Simulation summary

Compound, Method, Remark, Result
film of Au (001) on LaAlO₃ (10−10), r2SCAN+rVV10 with HSE06 band edges, -, n-SBH 2.30 eV
AuPb₂/c-BN (001) Schottky contact, r2SCAN with HSE06 band edges, this method failed its lab check, n-SBH 3.06 eV; p-SBH 2.72 eV
TiTc (110) (Pm-3m)/InGaSb₂ (100) (P-4m2) [zincblende (110)] interface, r2SCAN+rVV10 with HSE06 band edges, this method failed a lab check: a barrier's change between two metals on one substrate, n-SBH -0.07 eV; p-SBH 0.18 eV
Hf₅Sn₃/6H-SiC (0001) Schottky contact, r2SCAN with HSE06 band edges, this method failed its lab check, n-SBH 1.49 eV; p-SBH 1.42 eV